Calculated properties

compound; symmetry; case; theory; remark; D(E) averaged from about 0.4 eV below to about 0.4 eV above EF [states/eV per atom]
Ru₅Rh; Pmm2, orthorhombic; Pt replacing Ru (Pt_Ru) (site 4 of 7), 5% Pt doping; optB88-vdW; -; 0.958
Pd; -; substitutional Au dopant (Au_Pd), 1 of 27 replaced; DFT-PBEsol; doubtful; 1.598
PtAg2H2; C2/m; -; DFT (LDA); -; 0.162
AgAl₃; Cmmm, orthorhombic; neutral Al on the Ag site (Al_Ag), periodic cell with 32 atoms; revPBE+D3(BJ); -; 0.360
WMoN₂; P6₃/mmc, hexagonal; O replacing N (O_N), 25% O doping; DFT-PBE; -; 0.457
HfZrTi₂Si₈; Cm, monoclinic; Ta replacing Ti (Ta_Ti), 1 of 4 replaced; DFT-PBE; -; 0.323
Pt₃PdGeSi₃; Pm, monoclinic; +1.5% biaxial strain in the (100) plane, indexed on the ordered cell; DFT-PBEsol; -; 0.274
Zn₃PbSn₂As₃P₃; Pmm2, orthorhombic; -; DFT-PBEsol; -; 0.062
NbMoCN; P3m1, trigonal; neutral missing Mo atom (v_Mo), periodic cell with 36 atoms; DFT-PBE; -; 0.415
MnP-type PdGe; Pnma, orthorhombic; neutral interstitial Ge (Geᵢ), periodic cell with 32 atoms; DFT-PBEsol; -; 0.318
Hf2Zr2TiN5; R-3m; B substituting for N (next to 3 Hf and 3 Zr), 6.67% B; DFT-PBEsol; -; 0.326
LiMg₂; P3̄m1, trigonal; Ag replacing Mg (Ag_Mg) (next to 12 Mg), 1 of 16 replaced; r2SCAN+D3(BJ); -; 0.411
NbSSe; P6̄m2, hexagonal; neutral interstitial S (Sᵢ), periodic cell with 36 atoms; rev-vdW-DF2; -; 0.530
Zr₃Ag; P4/mmm, tetragonal; Zn replacing Ag (Zn_Ag), -1% biaxial strain in the (001) plane, 1/8 doping; DFT-PBEsol; -; 1.171
Ti2Ga; P63/mmc; neutral Ti vacancy (14-fold site), 36-atom cell; DFT-PBEsol; -; 1.010
ZrTi₃N₄; Pm3̄m, cubic; -; WC; -; 0.402